{"compound": "wurtzite-stannite Cu2MnSiSe4", "system": "gallium dopant on a silicon site (GaSi), 1 in 4", "method": "DFT-PBEsol", "energy of substitution [eV]": -0.4}